## non-crystalline InGaZnO₄ formed by cooling at 270 kelvin per picosecond, Ga atom (bonded to 5 O; 3.98 Å from the defect) at an O vacancy holding two H (charge +2; as one H on metal and a hydroxyl; the missing O was bonded to 3 Zn; nearest metals Zn at 1.8 Å, Zn at 2.2 Å, Zn at 2.5 Å, Zn at 3.2 Å and In at 3.7 Å)
LAK on r2SCAN geometries results
remark: such values missed their lab check; a learned potential made the glass
nuclear quadrupole coupling constant C_Q of ⁷¹Ga: 13.9 MHz